CaY2Cu2AgIn3 (Amm2) was studied in r²SCAN, where its states at the Fermi level per eV per atom of its element (Ca 3d) equals 0.50, its states at the Fermi level per eV per atom of its element (Y 4d) equals 0.88, its states at the Fermi level per eV per atom of its element (Cu 3d) equals 0.085, its states at the Fermi level per eV per atom of its element (Ag 4d) equals 0.049, its states at the Fermi level per eV per atom of its element (In 5s) equals 0.035 and its states at the Fermi level per eV per atom of its element (In 5p) equals 0.48. monoclinic K4Tl3AuO8 (C2/m, no. 12) was studied in r²SCAN, where its calculated band gap equals 1.37 eV. orthorhombic Ca5Zn2Sn5 (Immm, no. 71) was studied in r²SCAN, where its mean Bader basin volume (Ca) equals 15.6 Å³, its mean Bader basin volume (Zn) equals 21.6 Å³ and its mean Bader basin volume (Sn) equals 39.9 Å³. KCa(CO3)2 (C2/c) was studied in r²SCAN, where its states at the Fermi level equals 0.34 per eV per atom. Within r²SCAN, monoclinic PbCe2Si2S8 (Cc, no. 9) is found to have a formation energy of -1.45 eV per atom. tetragonal Cs4SiS4 (P42/nmc, no. 137) was studied in r2SCAN+rVV10, where its electrons per atom (filled shells, Cs 5p) equals 6.0, its band centre from the valence band top (filled shells, Cs 5p) equals -8.08 eV, its electrons per atom (filled shells, Si 3p) equals 2.2, its electrons per atom (filled shells, S 3p) equals 5.1 and its band centre from the valence band top (filled shells, S 3p) equals -1.30 eV. triclinic C7H6BFO3 (P-1, no. 2) was studied in r2SCAN with spin–orbit coupling, where its valence spin splitting equals 0.00 meV, its valence spin splitting coefficient α equals 0.00 eV Å, its conduction spin splitting equals 0.00 meV and its conduction spin splitting coefficient α equals 0.00 eV Å. Within r2SCAN+rVV10, monoclinic K2AgPaSe4 (P2/m, no. 10) is found to have a formation energy of -1.28 eV per atom. Within r²SCAN, tetragonal Sr2Rh4Ge3Sb (P-4m2, no. 115) is found to have a shear modulus of 41.9 GPa, a Young's modulus of 112 GPa, a Poisson ratio of 0.34, a density of 7.88 g/cm³, a hydrostatic bulk modulus of 113 GPa and a universal anisotropy index of 0.14. La5Si2As (I4/mcm) was studied in r²SCAN, where its states at the Fermi level per eV per atom of its element (La 5d) equals 0.82, its states at the Fermi level per eV per atom of its element (La 4f) equals 0.089, its states at the Fermi level per eV per atom of its element (Si 3p) equals 0.14, its states at the Fermi level per eV per atom of its element (As 4s) equals 0.022 and its states at the Fermi level per eV per atom of its element (As 4p) equals 0.14. orthorhombic PrScO3 was studied in r²SCAN, where its electrons per atom (filled shells, Pr 5d) equals 1.2, its band centre from the valence band top (filled shells, Pr 5d) equals -2.09 eV, its electrons per atom (filled shells, Sc 3d) equals 1.2, its band centre from the valence band top (filled shells, Sc 3d) equals -2.12 eV, its electrons per atom (filled shells, O 2p) equals 4.9 and its band centre from the valence band top (filled shells, O 2p) equals -1.51 eV. orthorhombic TbAuAl (Pnma, no. 62) was studied in r²SCAN, where its interband ε2 (3 eV) equals 8.7 and its interband ε2 (5 eV) equals 8.4. Within r²SCAN, FePt6Cu (P4/mmm) is found to have a volume of 14.5 Å³ per atom. Within r²SCAN, monoclinic La3Mg3Ru2 (C2/m, no. 12) is found to have a permittivity at 633 nm (ε1) of -1.4 and a permittivity at 633 nm (ε2) of 20. monoclinic La2OSe2 (P21/c, no. 14) was studied in r²SCAN, where its elastic constant (C46) equals -2.3 GPa. Within r²SCAN, Hf9Mo4Ni (P63/mmc) is found to have a mean Bader charge (Hf) of 0.85 e, a mean Bader charge (Mo) of -1.34 e and a mean Bader charge (Ni) of -2.32 e.